Calculations on AgCoTiS4 (space group Imma) with DFT (r2SCAN) yield a theoretical direct band gap of 0.16 eV.

Calculations on K2PbCl6 (space group P21/c) with DFT (r2SCAN) yield a theoretical direct band gap of 2.04 eV.